Compound & Symmetry & Functional & Result \\
\hline
Y2ZrInC & P4/mmm & DFT-r2SCAN & mean net atomic charge of Y from Bader analysis 1.58 e; mean net atomic charge of Zr from Bader analysis 1.28 e; mean net atomic charge of In from Bader analysis -2.07 e; mean net atomic charge of C from Bader analysis -2.36 e \\
MgIr2Ge & Cmcm & DFT-r2SCAN & mean net atomic charge of Mg from Bader analysis 1.63 e; mean net atomic charge of Ir from Bader analysis -1.04 e; mean net atomic charge of Ge from Bader analysis 0.44 e \\
Zn2Mn(PO4)2 & P-1 & r2SCAN+U & mean net atomic charge of Zn from Bader analysis 1.43 e; mean net atomic charge of Mn from Bader analysis 1.59 e; mean net atomic charge of P from Bader analysis 3.87 e; mean net atomic charge of O from Bader analysis -1.52 e \\
cubic potassium chlorate(VII) & F-43m & DFT-r2SCAN & mean net atomic charge of K from Bader analysis 0.93 e; mean net atomic charge of Cl from Bader analysis 3.29 e; mean net atomic charge of O from Bader analysis -1.05 e \\
Fe2TlKI8 & C2/m & r2SCAN+U+rVV10 & mean net atomic charge of K from Bader analysis 0.84 e; mean net atomic charge of Tl from Bader analysis 0.65 e; mean net atomic charge of Fe from Bader analysis 1.15 e; mean net atomic charge of I from Bader analysis -0.47 e \\
Sc3I7Br & P3m1 & r2SCAN+rVV10 & mean net atomic charge of Sc from Bader analysis 1.73 e; mean net atomic charge of I from Bader analysis -0.64 e; mean net atomic charge of Br from Bader analysis -0.74 e \\
Sc2IrSi & Amm2 & DFT-r2SCAN & mean net atomic charge of Sc from Bader analysis 1.58 e; mean net atomic charge of Ir from Bader analysis -2.38 e; mean net atomic charge of Si from Bader analysis -0.78 e \\
Hf6CuTe2 & P-62m & DFT-r2SCAN & mean net atomic charge of Hf from Bader analysis 0.88 e; mean net atomic charge of Cu from Bader analysis -1.78 e; mean net atomic charge of Te from Bader analysis -1.74 e \\
GaIrNiMn & I-4m2 & DFT-r2SCAN & mean net atomic charge of Mn from Bader analysis 0.84 e; mean net atomic charge of Ni from Bader analysis -0.13 e; mean net atomic charge of Ir from Bader analysis -1.23 e; mean net atomic charge of Ga from Bader analysis 0.52 e \\
Zn2Ni2La & I4/mmm & DFT-r2SCAN & mean net atomic charge of La from Bader analysis 1.45 e; mean net atomic charge of Ni from Bader analysis -0.68 e; mean net atomic charge of Zn from Bader analysis -0.05 e \\
Cs2UNp2S6 & C2/m & r2SCAN+rVV10 & mean net atomic charge of Cs from Bader analysis 0.81 e; mean net atomic charge of U from Bader analysis 2.08 e; mean net atomic charge of Np from Bader analysis 1.90 e; mean net atomic charge of S from Bader analysis -1.25 e \\
AuCaSr2 & Cmcm & DFT-r2SCAN & mean net atomic charge of Sr from Bader analysis 1.07 e; mean net atomic charge of Ca from Bader analysis 0.49 e; mean net atomic charge of Au from Bader analysis -2.63 e \\